M-phase (P21/c) ZrO2 (-111) film with 6 layers of metal ions and vacuum on both sides, 2×1 cell, bare, doped with 2 La for Zr and 1 O vacancy per 89 Å² cell, dopants in the outermost cation layer by LDA on r2SCAN+rVV10 geometries (remark: the same calculation in r2SCAN+rVV10 missed its lab check) → segregation energy, E(La at site) − E(La at slab centre) -1.668 eV per La